DFT results

* C16H9ClO4 in P-1: r2SCAN+rVV10 mean electron effective mass 8.30 electron masses
* Co1 H6 K1 Rb2 in Fm-3m: r²SCAN mean electron effective mass 0.88 electron masses
* F6 K2 Mo1 Tl1 in P21/c: r2SCAN+U mean electron effective mass 1.10 electron masses
* Cl1 H4 Rb1 in Pmmn: r²SCAN mean electron effective mass 0.84 electron masses
* alpha-zinc metaphosphate in C2/c: r²SCAN mean electron effective mass 0.48 electron masses
* Np1 O6 Rb6 in R-3: r²SCAN mean electron effective mass 1.40 electron masses
* Ca3 Mn2 O8 in R-3m: r2SCAN+U mean electron effective mass 3.20 electron masses
* Lu2 O5 Ti1 in Pnma: r²SCAN mean electron effective mass 2.60 electron masses
* Ca2 Cl8 Na1 Sb1 in P2/m: r2SCAN+rVV10 mean electron effective mass 1.00 electron masses
* RbCaBi in P4/nmm: r2SCAN+rVV10 mean electron effective mass 0.19 electron masses
* K3AgCr2O8 in P-3m1: r²SCAN mean electron effective mass 7.80 electron masses
* F4 Mg1 V1 in Cmmm: r2SCAN+U mean electron effective mass 0.55 electron masses
* F9 O3 V4 in P1: r2SCAN+U mean electron effective mass 5.20 electron masses
* PaHTe2 in R3m: r2SCAN+rVV10 mean electron effective mass 4.00 electron masses
* Au2 Rb1 S2 Tl1 in Amm2: r2SCAN+rVV10 mean electron effective mass 0.52 electron masses
* Ca3 Mo2 O12 Si3 in Ia-3d: r2SCAN+U mean electron effective mass 1.00 electron masses
* RbSH·H2O in Cmc21: r2SCAN+rVV10 mean electron effective mass 0.42 electron masses
* K2LiVCl6 in Fm-3m: r2SCAN+U mean electron effective mass 12.00 electron masses
* Na4 P2 Se6 in C2/m: r2SCAN+rVV10 mean electron effective mass 0.58 electron masses
* lutetium pyrosilicate in P43212: r²SCAN mean electron effective mass 0.50 electron masses
* C18H18S4 in P21/c: r2SCAN+rVV10 mean electron effective mass 9.80 electron masses
* Fe1 K2 O6 Pt2 in C2/m: r2SCAN+U mean electron effective mass 1.90 electron masses
* Li1 Po2 Sc1 in P-3m1: r2SCAN+rVV10 mean electron effective mass 0.68 electron masses
* K3InPu2O9 in P-3m1: r²SCAN mean electron effective mass 12.00 electron masses
* Y2(CN2)3 in C2/m: r²SCAN mean electron effective mass 0.83 electron masses
* C14H19N in P-1: r2SCAN+rVV10 mean electron effective mass 5.10 electron masses
* Na1 Np1 O8 S1 W1 in C2: r²SCAN mean electron effective mass 5.70 electron masses
* Ag1 Nb13 O33 in C2: r²SCAN mean electron effective mass 0.99 electron masses
* C15H10O6Zn in P2/c: r2SCAN+rVV10 mean electron effective mass 15.00 electron masses
* B3 Ca1 Ga1 O7 in Cmme: r²SCAN mean electron effective mass 0.65 electron masses
* chromium tantalate in I41md: r2SCAN+U mean electron effective mass 2.90 electron masses
* Ag2 F6 Ru1 in C2/m: r²SCAN mean electron effective mass 36.00 electron masses